Simulation summary

| crystal | symmetry | system | observed | functional | result |
|---|---|---|---|---|---|
| Cr3MnB2 | Fmm2, No. 42 | - | - | r²SCAN | largest site-resolved magnetic moment 2.20 Bohr magnetons; saturation magnetization 0.31 T; abs((N_↑ − N_↓)/(N_↑ + N_↓)) at EF 16 % |
| NaInF4 | P2/c, No. 13 | - | - | r²SCAN | formation enthalpy -2.89 eV per atom |
| Sr2Fe2O5 | I4/mmm, No. 139 | - | - | r²SCAN+rVV10 | density ρ 5.10 g cm⁻³; cohesive energy 5.34 eV per atom |
| Gd3Co4Zn2Si6 | I4/mmm, No. 139 | - | - | r²SCAN | net spin moment 0.59 μB/atom |
| YNi2O4 | I4_1/a, No. 88 | - | - | r²SCAN | volume per atom 10.5 Å³/atom |
| CrO(OH) | Pmn21 | - | Cr2O3(H2O) (phase not stated): formation enthalpy = -358 kcal/mol (298 K) | r²SCAN+U+rVV10 | formation enthalpy -1.93 eV per atom |
| Lu3AlO6 | R3, No. 146 | - | - | r²SCAN | volume per atom 12.1 Å³/atom |
| RbK5O3 | R-3m, No. 166 | - | - | r²SCAN | density ρ 2.61 g cm⁻³; E_hull (compound itself excluded from the hull) 12 meV atom⁻¹; cohesive energy 2.64 eV per atom |
| NaPaO3 | Im-3 | temperature: 300 | - | PET-MAD, anharmonic (SCPH) (on a structure that the potential relaxed and DFT didn't) | minimum static SCPH frequency in the supercell at 300 K with a machine-learning interatomic potential 47 cm⁻¹; lowest cell-doubling ω_static (SCPH, 300 K, MLIP) 61 cm⁻¹; lowest static optical phonon frequency at Γ, if that mode is polar (SCPH, ML potential, 300 K) 78 cm⁻¹; degree of anharmonicity σ at 300 K from SCPH with a machine-learning potential 0.22; vibrational free energy F_vib at T = 300 K (SCPH, ML potential) 10.1 meV atom⁻¹; onset temperature of phonon stability (SCPH, ML potential) 0.0 K |
| KIrTaO6 | Imm2, No. 44 | - | - | a test of r²SCAN+rVV10's magnetic order (no splitting calculated) | average altermagnetic splitting ⟨ΔE⟩ from HSE06 0.000 eV |
| HfTa2Rh4Al | P4/mmm, No. 123 | - | - | PBE | density ρ 12.92 g cm⁻³; E_hull (compound itself excluded from the hull) -1 meV atom⁻¹; cohesive energy 6.87 eV per atom; density of states at the Fermi energy 0.43 per eV per atom |
| LiBeN | P2_1/c, No. 14 | - | - | HSE06 | Heyd–Scuseria–Ernzerhof (HSE06) bulk modulus B 101 GPa; HSE06 shear modulus G 71 GPa; HSE06 Young's modulus 172 GPa |
| NaScSe2 | R-3m, No. 166 | - | - | DD-r²SCANH with spin-orbit coupling | difference between the lowest direct and fundamental band gaps (E_dir − Eg) in DD-r2SCANH 0.77 eV |
| Tl5ScO4 | C2/c, No. 15 | - | - | r²SCAN+rVV10 | shear modulus G 12 GPa; E 31 GPa |
| Na3Au3Sb2 | R-3m, No. 166 | - | - | r²SCAN+rVV10 | volume per atom 24.5 Å³/atom |
| NaTl2InF6 | Fm-3m, No. 225 | - | - | r²SCAN | calculated VBM–CBM gap 4.77 eV |